{"compound": "hydrogen transfer from adsorbed SiH₃OCH(CH₂N(CH₃)₂)(CH₃) to the Cu(111) surface leaving adsorbed SiH₂OCH(CH₂N(CH₃)₂)(CH₃)", "method": "rev-vdW-DF2", "remark": "it probably has a faster way to split; DFT didn't follow the whole path", "r(Si···H) of the scissile bond in the transition structure [Å]": 1.53, "magnitude of the TS imaginary frequency with the slab atoms held fixed [cm⁻¹]": 40, "transition-state net Bader charge of the adsorbate [e]": -0.04, "E_ZPE(TS) − E_ZPE(IS) [eV]": 0.01}
{"compound": "elementary step *SiH₂I₂ → *SiHI₂ + *H on the Ni/Si-terminated (010) facet of NiSi in the cell setting with b < a < c", "method": "rev-vdW-DF2", "r(Si···H) of the scissile bond in the transition structure [Å]": 2.09, "magnitude of the TS imaginary frequency with the slab atoms held fixed [cm⁻¹]": 416, "transition-state net Bader charge of the adsorbate [e]": -0.10, "E_ZPE(TS) − E_ZPE(IS) [eV]": -0.05}
{"compound": "SiH₂F* dissociation to SiHF* + H* over the Ru/Si-terminated CsCl-type RuSi(110) slab", "method": "rev-vdW-DF2", "r(Si···H) of the scissile bond in the transition structure [Å]": 3.51, "magnitude of the TS imaginary frequency with the slab atoms held fixed [cm⁻¹]": 472, "transition-state net Bader charge of the adsorbate [e]": 0.11, "E_ZPE(TS) − E_ZPE(IS) [eV]": -0.09}
{"compound": "decomposition of surface-bound SiH₃ to surface-bound SiH₂ and hydrogen adatom on Mo(321)", "method": "rev-vdW-DF2", "r(Si···H) of the scissile bond in the transition structure [Å]": 2.03, "magnitude of the TS imaginary frequency with the slab atoms held fixed [cm⁻¹]": 570, "transition-state net Bader charge of the adsorbate [e]": -0.68, "E_ZPE(TS) − E_ZPE(IS) [eV]": -0.07}
{"compound": "the reaction SiH2I2* → SiHI2* + H* on Co/Si-terminated CoSi(100)", "method": "rev-vdW-DF2", "remark": "it probably has a faster way to split; an earlier saddle may be higher", "r(Si···H) of the scissile bond in the transition structure [Å]": 2.95, "magnitude of the TS imaginary frequency with the slab atoms held fixed [cm⁻¹]": 725, "transition-state net Bader charge of the adsorbate [e]": -0.60, "E_ZPE(TS) − E_ZPE(IS) [eV]": -0.04}
{"compound": "dissociation of adsorbed SiH₄ into adsorbed SiH₃ and H on O-precovered Ru(0001) (7.9 O atoms per nm²)", "system": "1.02 nm² surface supercell", "method": "rev-vdW-DF2", "r(Si···H) of the scissile bond in the transition structure [Å]": 2.13, "magnitude of the TS imaginary frequency with the slab atoms held fixed [cm⁻¹]": 231, "transition-state net Bader charge of the adsorbate [e]": 0.25, "E_ZPE(TS) − E_ZPE(IS) [eV]": -0.02}
{"compound": "the reaction SiHF* → SiF* + H* on Si-terminated Mo3Si(110)", "method": "rev-vdW-DF2", "r(Si···H) of the scissile bond in the transition structure [Å]": 2.45, "magnitude of the TS imaginary frequency with the slab atoms held fixed [cm⁻¹]": 434, "transition-state net Bader charge of the adsorbate [e]": -0.38, "E_ZPE(TS) − E_ZPE(IS) [eV]": -0.07}
{"compound": "the reaction SiH3N(CH3)2* → SiH2N(CH3)2* + H* on Si-terminated TiSi(210) (axes b < c < a)", "method": "rev-vdW-DF2", "r(Si···H) of the scissile bond in the transition structure [Å]": 2.01, "magnitude of the TS imaginary frequency with the slab atoms held fixed [cm⁻¹]": 501, "transition-state net Bader charge of the adsorbate [e]": -0.68, "E_ZPE(TS) − E_ZPE(IS) [eV]": -0.08}
{"compound": "the reaction SiH3Br* → SiH2Br* + H* on Si-terminated NbSi2(10-12)", "method": "rev-vdW-DF2", "remark": "it probably has a faster way to split", "r(Si···H) of the scissile bond in the transition structure [Å]": 1.89, "magnitude of the TS imaginary frequency with the slab atoms held fixed [cm⁻¹]": 263, "transition-state net Bader charge of the adsorbate [e]": -0.64}
{"compound": "SiH₂N(CH₃)₂(ads) → SiHN(CH₃)₂(ads) + H(ads) on C54-TiSi₂(131) (Si/Ti termination, a < b < c)", "method": "rev-vdW-DF2", "r(Si···H) of the scissile bond in the transition structure [Å]": 3.18, "magnitude of the TS imaginary frequency with the slab atoms held fixed [cm⁻¹]": 201, "transition-state net Bader charge of the adsorbate [e]": -0.67, "E_ZPE(TS) − E_ZPE(IS) [eV]": -0.10}
{"compound": "the reaction SiH3Cl* → SiH2Cl* + H* on Si-terminated tetragonal WSi2(112)", "method": "rev-vdW-DF2", "remark": "the saddle is mainly another motion than the bond's breaking", "r(Si···H) of the scissile bond in the transition structure [Å]": 1.56, "magnitude of the TS imaginary frequency with the slab atoms held fixed [cm⁻¹]": 90, "transition-state net Bader charge of the adsorbate [e]": -0.19, "E_ZPE(TS) − E_ZPE(IS) [eV]": -0.08}
{"compound": "dissociation of H from adsorbed SiHOC(CH₃)(CHC(CH₃)(O)), leaving SiOC(CH₃)(CHC(CH₃)(O))* with H* also adsorbed, at Co(0001)", "method": "rev-vdW-DF2", "r(Si···H) of the scissile bond in the transition structure [Å]": 2.00, "magnitude of the TS imaginary frequency with the slab atoms held fixed [cm⁻¹]": 567, "transition-state net Bader charge of the adsorbate [e]": -0.40, "E_ZPE(TS) − E_ZPE(IS) [eV]": -0.07}
{"compound": "scission of SiH₃F* into SiH₂F* and H* on the (100) face of the δ phase of Ni₂Si terminated by Ni (axes b < a < c)", "method": "rev-vdW-DF2", "remark": "it probably has a faster way to split", "r(Si···H) of the scissile bond in the transition structure [Å]": 2.23, "magnitude of the TS imaginary frequency with the slab atoms held fixed [cm⁻¹]": 451, "transition-state net Bader charge of the adsorbate [e]": 0.02, "E_ZPE(TS) − E_ZPE(IS) [eV]": -0.05}
{"compound": "dissociation of H from adsorbed SiHOC(CH₃)(CHC(CH₃)(O)), leaving SiOC(CH₃)(CHC(CH₃)(O))* with H* also adsorbed, at Ir(211)", "method": "rev-vdW-DF2", "r(Si···H) of the scissile bond in the transition structure [Å]": 1.67, "magnitude of the TS imaginary frequency with the slab atoms held fixed [cm⁻¹]": 455, "transition-state net Bader charge of the adsorbate [e]": 0.48, "E_ZPE(TS) − E_ZPE(IS) [eV]": -0.13}
{"compound": "dissociation of SiH₃Cl* into SiH₂Cl* and H* on Si-terminated hexagonal MoSi₂(10-11)", "method": "rev-vdW-DF2", "remark": "the saddle is mainly another motion than the bond's breaking; further bonds break past the saddle", "r(Si···H) of the scissile bond in the transition structure [Å]": 1.51, "magnitude of the TS imaginary frequency with the slab atoms held fixed [cm⁻¹]": 47, "transition-state net Bader charge of the adsorbate [e]": -0.03, "E_ZPE(TS) − E_ZPE(IS) [eV]": -0.03}
{"compound": "H dissociation step SiH₃OC(CH₃)(CHC(CH₃)(O))(ad) → SiH₂OC(CH₃)(CHC(CH₃)(O))(ad) + H(ad) on the Si-terminated RhSi(011) slab (MnP-type bulk cell with b < a < c)", "method": "rev-vdW-DF2", "remark": "the saddle is mainly another motion than the bond's breaking", "r(Si···H) of the scissile bond in the transition structure [Å]": 1.54, "magnitude of the TS imaginary frequency with the slab atoms held fixed [cm⁻¹]": 62, "transition-state net Bader charge of the adsorbate [e]": -1.33, "E_ZPE(TS) − E_ZPE(IS) [eV]": -0.01}
{"compound": "reaction SiHF₂(a) → SiF₂(a) + H(a) on PtSi(011), Si termination, b < a < c axis convention", "method": "rev-vdW-DF2", "r(Si···H) of the scissile bond in the transition structure [Å]": 1.90, "magnitude of the TS imaginary frequency with the slab atoms held fixed [cm⁻¹]": 75, "transition-state net Bader charge of the adsorbate [e]": -0.14, "E_ZPE(TS) − E_ZPE(IS) [eV]": -0.06}
{"compound": "the reaction SiH4* → SiH3* + H* on Sc/Si-terminated ScSi(010) (axes c < a < b)", "method": "rev-vdW-DF2", "r(Si···H) of the scissile bond in the transition structure [Å]": 2.06, "magnitude of the TS imaginary frequency with the slab atoms held fixed [cm⁻¹]": 107, "transition-state net Bader charge of the adsorbate [e]": -1.17, "E_ZPE(TS) − E_ZPE(IS) [eV]": -0.09}
{"compound": "elementary step SiHN(C(CH₃)(NCH(CH₃)₂))(CH(CH₃)₂)* → SiN(C(CH₃)(NCH(CH₃)₂))(CH(CH₃)₂)* + H* over CoSi₂(111) with Si termination", "method": "rev-vdW-DF2", "r(Si···H) of the scissile bond in the transition structure [Å]": 1.76, "magnitude of the TS imaginary frequency with the slab atoms held fixed [cm⁻¹]": 345, "transition-state net Bader charge of the adsorbate [e]": -0.36, "E_ZPE(TS) − E_ZPE(IS) [eV]": -0.06}
{"compound": "transfer of one H atom from adsorbed cyclo[C(CH₂CH₃)(SiH₃)CHCHCHCH] to the surface, giving cyclo[C(CH₂CH₃)(SiH₂)CHCHCHCH]*, on the silicon-terminated (111) facet of NiSi₂", "method": "rev-vdW-DF2", "r(Si···H) of the scissile bond in the transition structure [Å]": 1.80, "magnitude of the TS imaginary frequency with the slab atoms held fixed [cm⁻¹]": 698, "transition-state net Bader charge of the adsorbate [e]": -0.20, "E_ZPE(TS) − E_ZPE(IS) [eV]": -0.07}
{"compound": "decomposition of surface-bound Si₂H₆ to surface-bound SiH₃SiH₂ and hydrogen adatom on W(110)", "method": "rev-vdW-DF2", "remark": "it probably has a faster way to split; further bonds break past the saddle", "r(Si···H) of the scissile bond in the transition structure [Å]": 2.03, "magnitude of the TS imaginary frequency with the slab atoms held fixed [cm⁻¹]": 492, "transition-state net Bader charge of the adsorbate [e]": -1.05, "E_ZPE(TS) − E_ZPE(IS) [eV]": -0.05}
{"compound": "dissociation of H from adsorbed SiH₃OC(CH₃)(CHC(CH₃)(O)), leaving SiH₂OC(CH₃)(CHC(CH₃)(O))* with H* also adsorbed, at Rh(211)", "method": "rev-vdW-DF2", "remark": "it probably has a faster way to split; the saddle is mainly another motion than the bond's breaking", "r(Si···H) of the scissile bond in the transition structure [Å]": 1.52, "magnitude of the TS imaginary frequency with the slab atoms held fixed [cm⁻¹]": 71, "transition-state net Bader charge of the adsorbate [e]": -0.29, "E_ZPE(TS) − E_ZPE(IS) [eV]": -0.04}
{"compound": "splitting of chemisorbed SiH₃Cl into adsorbed SiH₂Cl and a hydrogen adatom on Si-terminated TaSi₂(10-12)", "method": "rev-vdW-DF2", "remark": "it probably has a faster way to split", "r(Si···H) of the scissile bond in the transition structure [Å]": 2.02, "magnitude of the TS imaginary frequency with the slab atoms held fixed [cm⁻¹]": 447, "transition-state net Bader charge of the adsorbate [e]": -0.71, "E_ZPE(TS) − E_ZPE(IS) [eV]": -0.05}